DFT results

According to r2SCAN+rVV10 with HSE06 band edges, interstitial hydrogen in beta-InSe (space group P63/mmc) has a (+1/-1) transition level above the valence band of 0.78 eV and a (+1/-1) transition level below the conduction band of 0.42 eV.
According to HSE06, oxygen-site fluorine in sanbornite (BaSi2O5) (Wyckoff 8d, x = 0.09, y = 0.04, z = 0.76) has a (+1/-1) transition level above the valence band of 5.08 eV and a (+1/-1) transition level below the conduction band of 1.52 eV.
According to r2SCAN with HSE06 band edges, a vanadium self-interstitial in columbite-type ZnV2O6 (remark: further charges may be stable) has a (+5/+4) transition level above the valence band of 2.02 eV, a (+5/+4) transition level below the conduction band of 1.48 eV, a (+4/+2) transition level above the valence band of 2.41 eV, a (+4/+2) transition level below the conduction band of 1.10 eV, a (+2/+1) double donor level above the valence band of 2.49 eV and a (+2/+1) double donor level below the conduction band of 1.02 eV.
According to HSE06, Cl on O's site in In3(PO4)2 (space group I-43d) (site 48e at 0.04 0.38 0.13) has a (+1/-1) transition level above the valence band of 3.01 eV and a (+1/-1) transition level below the conduction band of 1.47 eV.
According to HSE06, oxygen-site chlorine in ilmenite-type ZnTiO3 (space group R-3) (remark: further charges may be stable) has a (+1/0) donor level above the valence band of 3.93 eV and a (+1/0) donor level below the conduction band of 0.95 eV.
According to HSE06, a vacancy on the zinc sublattice in Zn4SeS3 (space group R3m) (crystallographic site 3a located at 0, 0, 0) has a (+2/0) transition level above the valence band of 0.23 eV, a (+2/0) transition level below the conduction band of 2.49 eV, a (0/-1) acceptor level above the valence band of 0.46 eV, a (0/-1) acceptor level below the conduction band of 2.26 eV, a (-1/-2) double acceptor level above the valence band of 1.19 eV and a (-1/-2) double acceptor level below the conduction band of 1.53 eV.
At the HSE06 level, an oxygen self-interstitial in ordoñezite (ZnSb2O6) shows a (+2/0) transition level above the valence band of 0.58 eV and a (+2/0) transition level below the conduction band of 2.19 eV.
According to PBE0, Mg on B's site next to S on N's site in BN (space group F-43m) has a (+1/0) donor level above the valence band of 0.63 eV.
At the r²SCAN level, a vacancy on the oxygen sublattice paired with interstitial hydrogen in tetragonal GeO2 (remark: the atom fills the vacancy) shows a (+3/+1) transition level above the valence band of 0.71 eV.
At the r2SCAN with HSE06 band edges level, a vacancy on the silicon sublattice in Cd3SiO5 (space group P4/nmm) (remark: further charges may be stable) shows a (+1/0) donor level above the valence band of 1.69 eV, a (+1/0) donor level below the conduction band of 0.82 eV, a (0/-2) transition level above the valence band of 2.33 eV and a (0/-2) transition level below the conduction band of 0.19 eV.
At the DD-RSH-CAM level, tellurium-site iodine in RhGeTe3 (space group R-3) shows a (+1/0) donor level above the valence band of 0.51 eV and a (+1/0) donor level below the conduction band of 0.01 eV.
According to r²SCAN, Ge on C's site next to interstitial C in C (space group Fd-3m) (remark: Ge_C–C_i(-2) may not be converged) has a (-1/-2) double acceptor level above the valence band of 4.61 eV.